First-principles data

At the derived from AFQMC on cohesion (with the RPA's size correction) level, InCu2BS4 (I-42m) shows an electron correlation contribution to the cohesive energy of 1.84 eV/atom.